Calculated properties

With DFT-r2SCAN, we obtain for antiperovskite Ho3InN a bulk modulus of 98 GPa.

With DFT-r2SCAN, we obtain for KMgAs (space group P4/nmm) a bulk modulus of 30 GPa.